Calculated properties

ErCoSi (erbium cobalt silicide) (space group Pnma) by r2SCAN (remark: 4f moments left out) → net spin moment 0.00 μB per atom
Cu$_{9}$Mg$_{2}$InSn$_{4}$Te$_{16}$ (space group P-4) by r2SCAN+rVV10 → net spin moment 0.00 μB per atom
Ni$_{8}$Cu$_{3}$ZnGa$_{2}$Ge$_{5}$ (space group P1) by r2SCAN → net spin moment 0.00 μB per atom
Lu$_{2}$GaSi$_{2}$ (lutetium gallium silicide) (space group P4/mbm) by r2SCAN → net spin moment 0.00 μB per atom
Zn$_{23}$Be$_{2}$S$_{24}$ (zinc beryllium sulfide) (space group Cm) by r2SCAN → net spin moment 0.00 μB per atom
Ti$_{5}$Sn$_{3}$F$_{30}$ (titanium tin fluoride) (space group P1) by r2SCAN+U+rVV10 → net spin moment 0.00 μB per atom
SrPd intermetallic (space group Cmcm) by r2SCAN → net spin moment 0.00 μB per atom
Na$_{4}$Al$_{3}$HSi$_{3}$O$_{12}$ (space group P-43n) by r2SCAN → net spin moment 0.00 μB per atom
Hf$_{3}$SiO$_{8}$ (space group I-42m) by r2SCAN+rVV10 → net spin moment 0.00 μB per atom
TmNi₄P₂ (space group P4₂/mnm) by r2SCAN (remark: 4f moments left out) → net spin moment 0.00 μB per atom
RbKTa$_{2}$Te$_{2}$O$_{12}$ (space group C222$_{1}$) by HSE06 → net spin moment 0.00 μB per atom
Li$_{4}$Bi$_{2}$WO$_{10}$ (lithium bismuth tungsten oxide) (space group Pc) by r2SCAN+U → net spin moment 0.00 μB per atom